formula & space group & functional & formation energy [eV/atom] \\
\hline
CoCrWO6 & P312 & DFT-r2SCAN & -2.03 \\
Li2In3Ge3 & Imm2 & DFT-r2SCAN & -0.21 \\
Fe-langasite Ba3Fe3TaSi2O14 & - & r2SCAN+U & -2.82 \\
SrHfS2 & P63/mmc & DFT-r2SCAN & -1.74 \\
CaTa2O4 & Pbcm & DFT-r2SCAN & -2.88 \\
CSe2 & I-42d & DFT-HSE06 & 0.75 \\
Ba4Al6O13 & P63mc & DFT-r2SCAN & -3.16 \\
NdOBr & P4/nmm & r2SCAN+rVV10 & -3.21 \\